Computed values

Li2 Mg1 Pb3 [P4/mmm], wavelength: 633, thickness: 10 by GGA-PBEsol -> smallest eigenvalue of the plasma frequency tensor 8.50 eV, intermediate principal plasma energy normalized to the largest 1, reflectance R at λ = 633 nm 93 %, plasmonic figure of merit −ε′/ε″ at 633 nm 5.69, lightness L* 95, a* (+ red, − green) -7
MgHf2N3 [R3m], wavelength: 633, thickness: 10 by GGA-PBEsol -> smallest eigenvalue of the plasma frequency tensor 0.98 eV, photon-energy span of the optically clear window above the lowest-lying plasmon mode 0.00 eV, reflectance R at λ = 633 nm 29 %, plasmonic figure of merit −ε′/ε″ at 633 nm 0.00, lightness L* 64, a* (+ red, − green) -7
Cu1 Li1 Sb1 [R-3m] by r²SCAN -> smallest eigenvalue of the plasma frequency tensor 4.40 eV, solar absorptance of a flat surface 39 %, plasmonic figure of merit −ε′/ε″ at 555 nm 0.72, reflectance R at λ = 555 nm 45 %, daylight transmittance at a film thickness of 10 nm 71 %, polarised reflectance contrast ΔR at 555 nm 28 points
Ga1 N2 Si2 [P-3m1] by r²SCAN+rVV10 -> smallest eigenvalue of the plasma frequency tensor 0.40 eV, solar absorptance of a flat surface 35 %, plasmonic figure of merit −ε′/ε″ at 633 nm 2.87, reflectance R at λ = 633 nm 69 %, daylight transmittance at a film thickness of 10 nm 80 %, polarised reflectance contrast ΔR at 633 nm 66 points
MgNb2Si2 [P4/mbm], wavelength: 633, thickness: 10 by GGA-PBEsol -> smallest eigenvalue of the plasma frequency tensor 2.75 eV, intermediate principal plasma energy normalized to the largest 0.60, reflectance R at λ = 633 nm 46 %, plasmonic figure of merit −ε′/ε″ at 633 nm 0.00, lightness L* 76, a* (+ red, − green) -4
thorium dichloride [P-3m1] by r²SCAN+rVV10 -> smallest eigenvalue of the plasma frequency tensor 0.33 eV, solar absorptance of a flat surface 50 %, plasmonic figure of merit −ε′/ε″ at 633 nm 1.11, reflectance R at λ = 633 nm 61 %
Hg2 Na1 Sr1 [Fm-3m] by r²SCAN -> smallest eigenvalue of the plasma frequency tensor 5.81 eV, solar absorptance of a flat surface 20 %, plasmonic figure of merit −ε′/ε″ at 800 nm 5.42, reflectance R at λ = 800 nm 92 %, daylight transmittance at a film thickness of 10 nm 73 %, polarised reflectance contrast ΔR at 800 nm 0 points
Mg3Hg2Sn [Pmma], wavelength: 250, thickness: 10 by GGA-PBEsol -> smallest eigenvalue of the plasma frequency tensor 7.15 eV, intermediate principal plasma energy normalized to the largest 0.83, reflectance R at λ = 250 nm 80 %, plasmonic figure of merit −ε′/ε″ at 250 nm 3.09, lightness L* 88, a* (+ red, − green) 7
Pt3Al5Si [Imm2] by r²SCAN -> smallest eigenvalue of the plasma frequency tensor 6.56 eV, solar absorptance of a flat surface 21 %, plasmonic figure of merit −ε′/ε″ at 633 nm 3.34, reflectance R at λ = 633 nm 87 %, daylight transmittance at a film thickness of 10 nm 60 %, polarised reflectance contrast ΔR at 633 nm 1 points
lanthanum hexaboride [Pm-3m], wavelength: 1550, thickness: 10 by r²SCAN -> smallest eigenvalue of the plasma frequency tensor 5.54 eV, photon-energy span of the optically clear window above the lowest-lying plasmon mode 0.22 eV, reflectance R at λ = 1550 nm 96 %, plasmonic figure of merit −ε′/ε″ at 1550 nm 6.49, lightness L* 54, a* (+ red, − green) -15
Hg3 Mg4 P2 [P-3m1], wavelength: 532, thickness: 10 by GGA-PBEsol -> smallest eigenvalue of the plasma frequency tensor 2.78 eV, reflectance R at λ = 532 nm 67 %, plasmonic figure of merit −ε′/ε″ at 532 nm 0.57, lightness L* 86, a* (+ red, − green) 1, b* (yellowness/blueness) 3
Ga1 In3 Sn1 [P2$_1$/m], wavelength: 633, thickness: 10 by r²SCAN -> smallest eigenvalue of the plasma frequency tensor 7.28 eV, intermediate principal plasma energy normalized to the largest 0.97, reflectance R at λ = 633 nm 86 %, plasmonic figure of merit −ε′/ε″ at 633 nm 1.83, lightness L* 94, a* (+ red, − green) 1
In3NbS2 [P-6m2], wavelength: 886, thickness: 10 by r²SCAN -> smallest eigenvalue of the plasma frequency tensor 1.57 eV, reflectance R at λ = 886 nm 76 %, plasmonic figure of merit −ε′/ε″ at 886 nm 1.41, lightness L* 82, a* (+ red, − green) 2, b* (yellowness/blueness) 2
Ba1 Cu1 Si1 [P6$_3$/mmc] by r²SCAN+rVV10 -> smallest eigenvalue of the plasma frequency tensor 2.10 eV, solar absorptance of a flat surface 43 %, plasmonic figure of merit −ε′/ε″ at 633 nm 0.51, reflectance R at λ = 633 nm 62 %, daylight transmittance at a film thickness of 10 nm 52 %, polarised reflectance contrast ΔR at 633 nm 36 points
Mg1 P1 Pd1 [P-62m] by r²SCAN -> smallest eigenvalue of the plasma frequency tensor 3.27 eV, solar absorptance of a flat surface 49 %, plasmonic figure of merit −ε′/ε″ at 532 nm 0.00, reflectance R at λ = 532 nm 33 %, daylight transmittance at a film thickness of 10 nm 51 %, polarised reflectance contrast ΔR at 532 nm 12 points
Po2 Tl1 [I4/mmm] by r²SCAN+rVV10 -> smallest eigenvalue of the plasma frequency tensor 0.79 eV, solar absorptance of a flat surface 33 %, plasmonic figure of merit −ε′/ε″ at 633 nm 1.73, reflectance R at λ = 633 nm 71 %, daylight transmittance at a film thickness of 10 nm 75 %, polarised reflectance contrast ΔR at 633 nm 57 points
Cl2 N2 Nb1 Ta1 [Pmm2] by r²SCAN+rVV10 -> smallest eigenvalue of the plasma frequency tensor 0.21 eV, solar absorptance of a flat surface 58 %, plasmonic figure of merit −ε′/ε″ at 633 nm 0.00, reflectance R at λ = 633 nm 45 %
CaLuC4 [C2/m] by r²SCAN -> smallest eigenvalue of the plasma frequency tensor 3.17 eV
Ge2 Rh1 Sc1 [Pbam], wavelength: 800, thickness: 10 by r²SCAN -> smallest eigenvalue of the plasma frequency tensor 1.19 eV, intermediate principal plasma energy normalized to the largest 0.95, lightness L* 76, a* (+ red, − green) 1, b* (yellowness/blueness) 3, C*$_{ab}$ 3
Pt1 S1 Sb1 [P2$_1$3], wavelength: 950, thickness: 200 by r²SCAN -> smallest eigenvalue of the plasma frequency tensor 2.65 eV, reflectance R at λ = 950 nm 52 %, plasmonic figure of merit −ε′/ε″ at 950 nm 0.22, lightness L* 69, a* (+ red, − green) -5, b* (yellowness/blueness) -2
L21 MgNi$_2$Sb by r²SCAN -> smallest eigenvalue of the plasma frequency tensor 5.72 eV, solar absorptance of a flat surface 44 %, plasmonic figure of merit −ε′/ε″ at 633 nm 0.00, reflectance R at λ = 633 nm 55 %, daylight transmittance at a film thickness of 10 nm 18 %, polarised reflectance contrast ΔR at 633 nm 0 points
B4 C1 Tc3 [P-6m2], wavelength: 633, thickness: 10 by r²SCAN -> smallest eigenvalue of the plasma frequency tensor 4.39 eV, reflectance R at λ = 633 nm 44 %, plasmonic figure of merit −ε′/ε″ at 633 nm 0.00, lightness L* 74, a* (+ red, − green) -3, b* (yellowness/blueness) -4
Au1 Ba1 Li1 [P-6m2], wavelength: 530, thickness: 10 by GGA-PBE -> smallest eigenvalue of the plasma frequency tensor 2.89 eV, photon-energy span of the optically clear window above the lowest-lying plasmon mode 0.27 eV, reflectance R at λ = 530 nm 72 %, plasmonic figure of merit −ε′/ε″ at 530 nm 1.55, lightness L* 88, a* (+ red, − green) 1
palladium monotelluride [P4/nmm] by r²SCAN -> smallest eigenvalue of the plasma frequency tensor 4.66 eV
Ba2 F4 Nb1 O2 [I4/mmm] by r²SCAN+rVV10 -> smallest eigenvalue of the plasma frequency tensor 0.03 eV, solar absorptance of a flat surface 69 %, plasmonic figure of merit −ε′/ε″ at 633 nm 0.00, reflectance R at λ = 633 nm 3 %, daylight transmittance at a film thickness of 10 nm 99 %
I1 Na6 Se1 [Amm2] by r²SCAN+rVV10 -> smallest eigenvalue of the plasma frequency tensor 1.52 eV, solar absorptance of a flat surface 57 %, plasmonic figure of merit −ε′/ε″ at 633 nm 0.00, reflectance R at λ = 633 nm 40 %, daylight transmittance at a film thickness of 10 nm 61 %, polarised reflectance contrast ΔR at 633 nm 12 points
ThNTe [P4/nmm], wavelength: 633, thickness: 10 by GGA-PBEsol -> smallest eigenvalue of the plasma frequency tensor 0.48 eV, photon-energy span of the optically clear window above the lowest-lying plasmon mode 0.00 eV, reflectance R at λ = 633 nm 52 %, plasmonic figure of merit −ε′/ε″ at 633 nm 0.00, lightness L* 59, a* (+ red, − green) 27
Bi1 Pd1 Sb1 [I4/mmm], wavelength: 532, thickness: 10 by r²SCAN -> smallest eigenvalue of the plasma frequency tensor 4.64 eV, energy E$_{pl}$ of the lowest-lying plasmon 17.12 eV, width of the photon-energy range with indefinite permittivity 0.00 eV
B2 C1 U1 [R-3m], wavelength: 633, thickness: 10 by r²SCAN -> smallest eigenvalue of the plasma frequency tensor 1.76 eV, intermediate principal plasma energy normalized to the largest 1, reflectance R at λ = 633 nm 48 %, plasmonic figure of merit −ε′/ε″ at 633 nm 0.00, lightness L* 73, a* (+ red, − green) 2
SrY4Se5 [R-3m] by r²SCAN+rVV10 -> smallest eigenvalue of the plasma frequency tensor 2.40 eV, solar absorptance of a flat surface 37 %, plasmonic figure of merit −ε′/ε″ at 633 nm 2.08, reflectance R at λ = 633 nm 70 %, daylight transmittance at a film thickness of 200 nm 1 %, polarised reflectance contrast ΔR at 633 nm 2 points
Mg5HgGa3Al [R3m], wavelength: 800, thickness: 10 by GGA-PBE -> smallest eigenvalue of the plasma frequency tensor 8.51 eV, reflectance R at λ = 800 nm 92 %, plasmonic figure of merit −ε′/ε″ at 800 nm 3.70, lightness L* 89, a* (+ red, − green) -1, b* (yellowness/blueness) -5
Cd2 Lu1 [P6/mmm], wavelength: 550, thickness: 10 by r²SCAN+rVV10 -> smallest eigenvalue of the plasma frequency tensor 5.40 eV, reflectance R at λ = 550 nm 53 %, plasmonic figure of merit −ε′/ε″ at 550 nm 0.56, lightness L* 78, a* (+ red, − green) 7, b* (yellowness/blueness) 9